Simulation summary

Calculations on Si-H bond cleavage in Si(GeH3)2(SiH3)-H (SiGe cluster model) by aqueous OH⁻ (explicit solvation by 3 further H2O, 1 mol dm⁻³ etchant, by an associative mechanism) with ωB97M-V/SMD//B3LYP-D4 (remark: this method missed its lab check) yield a ΔG‡(25 °C, largest rise from reactants or any earlier minimum) of 79.0 kJ/mol, a per-bond log10 TST rate (rate in s⁻¹) for 1 M etchant at T = 25 °C of -1.1 and a log_10 of the second-order transition-state theory rate constant per bond in M⁻¹ s⁻¹ (25 °C, dilute limit) of -1.1. With PBE0-D3(BJ)/SMD//B3LYP-D4, we obtain for Y-O bond breaking by F⁻(aq) in Y2O3 modeled as an YF2(H2O)-OY(OH)2(H2O) cluster (explicit solvation by 3 extra H2O, etchant conc. 1 M, alternate mechanism to the lowest found, via initial addition of the new ligand to the metal) (remark: this method missed its lab check; the metal has fewer neighbors than in many solids, so may react far more easily than its film; the metal may hold too few waters; ωB97M-V's barriers on metals are below measured ones; forms with a further bridge, which can be much lower, were left out) a ΔG‡(25 °C, largest rise from reactants or any earlier minimum) of 39.0 kJ/mol. With PBE0-D3(BJ)/SMD//B3LYP-D4, we obtain for the aqueous cleavage of the Si-N bond of Si(OH)3-NHSi(OH)3 (a cluster model of silicon nitride) by F⁻ (3 further explicit waters, etchant at 1 mol/L, associative path) (remark: this method missed its lab check; ωB97M-V's Si-N barriers are far below those from measured etch rates) a ΔG‡(25 °C, largest rise from reactants or any earlier minimum) of 45.3 kJ/mol and a per-bond log10 TST rate (rate in s⁻¹) for 1 M etchant at T = 25 °C of 4.9. Calculations on the reaction of Si(OH)3-OH with HF in water that breaks the Si-O bond (explicit solvation by 2 further H2O, 1 mol dm⁻³ etchant, by an associative mechanism) with ωB97M-V/C-PCM//B3LYP-D4 (remark: this method missed its lab check) yield a ΔG‡(25 °C, largest rise from reactants or any earlier minimum) of 77.1 kJ/mol and a per-bond log10 TST rate (rate in s⁻¹) for 1 M etchant at T = 25 °C of -0.7. Calculations on the HF-promoted aqueous hydrolysis of SiCl3-Cl at the Si-Cl bond (explicit solvation by 3 further H2O, 1 mol dm⁻³ etchant, by an associative mechanism) with LC-ωPBE-D3(BJ)/SMD//B3LYP-D4 (remark: this method missed its lab check) yield a ΔG‡(25 °C, largest rise from reactants or any earlier minimum) of 60.3 kJ/mol and a per-bond log10 TST rate (rate in s⁻¹) for 1 M etchant at T = 25 °C of 2.2. Calculations on Hf–O bond cleavage by HF in the hafnium silicate cluster model HfF3-OSi(OH)3 in aqueous solution (3 additional explicit H₂O, etchant at 1 mol L⁻¹, path starting with binding of the new group at the metal center) with LC-ωPBE-D3(BJ)/SMD//B3LYP-D4 (remark: this method missed its lab check; the metal has fewer neighbors than in many solids, so may react far more easily than its film; the metal may hold too few waters; ωB97M-V's barriers on metals are below measured ones; forms with a further bridge, which can be much lower, were left out) yield a ΔG‡(25 °C, largest rise from reactants or any earlier minimum) of 40.9 kJ/mol and a per-bond log10 TST rate (rate in s⁻¹) for 1 M etchant at T = 25 °C of 5.6. With r²SCAN-D4/SMD//B3LYP-D4, we obtain for the aqueous SiF3-OSi(OH)3 + NH2O⁻ reaction (Si–O cleavage, SiO2 cluster model) (3 additional explicit H₂O, etchant at 1 mol L⁻¹, alternative pathway (associative) rather than the lowest found) (remark: this method missed its lab check) a ΔG‡(25 °C, largest rise from reactants or any earlier minimum) of 51.4 kJ/mol. With r²SCAN-D4/SMD//B3LYP-D4, we obtain for aqueous Si–H oxidation of SiHF2-H with H2O2 as the oxidant (extra explicit H2O: 3, etchant: 1 mol/L, reaction type: multistep oxidation) (remark: this method missed its lab check) a ΔG‡(25 °C, largest rise from reactants or any earlier minimum) of 35.6 kJ/mol and a per-bond log10 TST rate (rate in s⁻¹) for 1 M etchant at T = 25 °C of 6.6.